Calculated properties

Crystal & Symmetry & Case & Method & Remark & Result & measured \\
\hline
O$_{6}$TeTl$_{6}$ & No. 148 & uniaxial strain ∥ [1$\bar{1}$00]: +2.25%, transverse dimensions constant & DFT (PBE) & doubtful & hole effective mass (harmonic mean over directions) 1.017 m_0 & - \\
GeSb$_{2}$Te$_{4}$ & - & 2D form & PBE0@PBE & - & calculated band gap 1.18 eV & - \\
CdZn3O4 & Amm2 & - & vdW-DF2 & - & conduction-band effective mass 0.09 m_0 & - \\
Li2TaNbO6 & R-3 & - & DFT (PBE) & - & calculated direct band gap 3.100 eV & - \\
wurtzite CSi & - & uniaxial strain ∥ [11$\bar{2}$0]: -1.5% & PBE+D3 & - & softest optical mode frequency at q = 0 (negative if unstable) 256.6 1/cm & - \\
TiSi2O6 & C2 & -1.5% biaxial strain in the (001) plane & rigid-ion Morse (force field) & - & strain-induced change in total energy 1.382 meV atom⁻¹; average of the two in-plane principal stresses (tension taken as positive) -1.081 GPa & - \\
ZnSiN2 & R3m & -1.5% uniaxial strain along [11-20] & PET-OMAD-S (machine-learned potential) & - & V/N 10.4 Å^3/atom & - \\
AlAsIn$_{2}$P$_{2}$ & No. 156 & P = 2 GPa & DFT (PBE) & - & V/N 24.7 Å^3/atom & - \\
SrZrO$_{3}$ (strontium zirconium oxide) & No. 99 & - & GW (G0W0@PBE) & - & calculated band gap 4.96 eV & - \\
W$_{3}$MoS$_{8}$ (tungsten molybdenum sulfide) & No. 187 & - & rev-vdW-DF2 & - & V/N 17.9 Å^3/atom & - \\
half-Heusler BiCuMg & - & - & SevenNet-0 (machine-learned potential) & - & heat of formation -0.12 eV/atom & - \\
EuGaAl$_{3}$ intermetallic & No. 119 & +2% equibiaxial strain in (001), other strain components zero & LAK & doubtful & density of states N(E) averaged over approximately E$_{F}$ ± 0.2 eV 0.285 states/eV per atom; spin polarization ratio near the Fermi energy 29.82 % & - \\
AsBi$_{3}$O$_{7}$ & No. 2 & under biaxial strain of +0.5% in the (001) plane & SevenNet-l3i5 (machine-learned potential) & - & strain-induced change in total energy 0.309 meV atom⁻¹; average of the two in-plane principal stresses (tension taken as positive) 0.665 GPa & - \\
CdTiH3F3 & Pmmm & +2.4% uniaxial strain along [010] & DFT (PBEsol) & - & density of states N(E) averaged over approximately E$_{F}$ ± 0.2 eV 0.137 states/eV per atom; spin polarization ratio near the Fermi energy 65.75 %; largest on-site spin moment 0.320 μB; strain-induced change in total energy 4.604 meV atom⁻¹; axial stress under uniaxial loading (tensile positive) 4.496 GPa & - \\
Mg2HfZrO6 & P4/mmm & - & DFT (PBEsol) & - & D$_{calc}$ 5.141 g/cc; mean nearest-neighbor separation 2.194 Å; a-axis lattice constant 4.059 Å; length of lattice vector c 8.121 Å; average of the 12 shortest interatomic distances from the Mg site 2.871 Å & - \\
TaNbN$_{2}$ (tantalum niobium nitride) & No. 187 & P = 6 GPa & DFT (PBEsol) & - & V/N 10.5 Å^3/atom & - \\
Li$_{2}$O (lithium oxide) & No. 224 & - & SevenNet-0 (machine-learned potential) & doubtful: the cell is unstable against strain in DFT & elastic constant C$_{11}$ 53.24 GPa; elastic constant C$_{12}$ 57.22 GPa; elastic constant C$_{44}$ 23.14 GPa & - \\
MoSTe & No. 160 & +3.6% equibiaxial strain in (0001), other strain components zero & GW (G0W0@PBEsol) & - & calculated band gap 0.50 eV & - \\
AlB$_{3}$N$_{4}$ & No. 44 & P = 1.5 GPa & PBE+D3(BJ) & - & a-axis lattice constant 2.633 Å; unit cell dimension b 12.72 Å; length of lattice vector c 4.699 Å; D$_{calc}$ 2.437 g/cc; mean nearest-neighbor separation 1.497 Å; shortest B nearest-neighbour distance 1.364 Å & - \\
InAlP2 & P-4m2 & +1% uniaxial strain along [110] & DFT (PBE) & - & a-axis lattice constant 4.057 Å; length of lattice vector c 5.707 Å; D$_{calc}$ 3.603 g/cc; mean nearest-neighbor separation 2.445 Å; shortest P nearest-neighbour distance 2.408 Å; longest center-to-vertex distance in the P coordination polyhedron 2.556 Å & - \\
Al4AsSb3 & P-43m & - & DFT (PBEsol) & - & calculated direct band gap 0.871 eV & - \\
MnFe$_{2}$Ni$_{3}$ intermetallic & No. 10 & under biaxial strain of +2% in the (001) plane & MEAM (force field) & - & V/N 11.8 Å^3/atom & - \\
Ga5N2As3 & C2 & -2% biaxial strain in the (100) plane & DFT (PBEsol) & - & strain-induced change in total energy 7.727 meV atom⁻¹; average of the two in-plane principal stresses (tension taken as positive) -3.639 GPa & - \\
CdPbSeTe & No. 25 & - & r2SCAN meta-GGA & - & calculated band gap 0.74 eV & - \\
MgZn$_{2}$O$_{3}$ (magnesium zinc oxide) & No. 156 & P3m1 atomic arrangement with 17% mixed pairs & SCAN & doubtful: it includes the strain energy of another functional's geometry & total energy with respect to the P63mc-ordered phase 1.904 meV atom⁻¹ & - \\
bcc Fe & - & +4.5% equibiaxial strain in (111), other strain components zero & DFT (PBEsol) & - & mean nearest-neighbor separation 2.411 Å; shortest Fe nearest-neighbour distance 2.411 Å; longest center-to-vertex distance in the Fe coordination polyhedron 2.508 Å & - \\
Hf$_{2}$Fe$_{4}$InAs (hafnium iron indium arsenide) & No. 166 & - & MACE-MPA-0 (machine-learned potential) & - & K$_{0}$ 133 GPa & - \\
KCuCrN$_{2}$ (potassium copper chromium nitride) & No. 115 & - & DFT (PBE) & doubtful: it includes the strain energy of another functional's geometry & heat of formation -0.05 eV/atom & - \\
Ca2FeO6Sn & P4/mmm & keeping the Sr2FeSnO6 lattice & DFT-LDA & - & net spin moment 0.34 μB per atom & - \\
AsO$_{6}$PbSb & No. 163 & under biaxial strain of -1.2% in the (0001) plane & DFT-LDA & - & calculated band gap 1.92 eV & - \\
GeSi3 & P3m1 & - & DFT (PBE) & - & a-axis lattice constant 3.903 Å; length of lattice vector c 6.446 Å; D$_{calc}$ 3.063 g/cc; mean nearest-neighbor separation 2.389 Å; shortest Ge nearest-neighbour distance 2.407 Å; longest center-to-vertex distance in the Ge coordination polyhedron 2.442 Å & - \\
epsilon-CW$_{2}$ & - & - & WC & - & calculated band gap 0.00 eV & CW2 (hexagonal): band gap = 0 eV (a metal, no gap) \\